Na2NiPuO6 (P21/c) | HSE06 hybrid DFT | calculated direct gap E_g^dir: 1.37 eV
Cs2PaOBr5 (I4mm) | HSE06 hybrid DFT | calculated direct gap E_g^dir: 4.40 eV | calculated energy gap including spin-orbit interaction: 4.13 eV | calculated minimum direct band gap with spin-orbit coupling: 4.16 eV
C18H36N8O8S2 (P-1) | HSE06 hybrid DFT | calculated direct gap E_g^dir: 4.41 eV | calculated energy gap including spin-orbit interaction: 4.39 eV
Cs2Se4S (P-1) | r²SCAN+rVV10 | calculated direct gap E_g^dir: 0.92 eV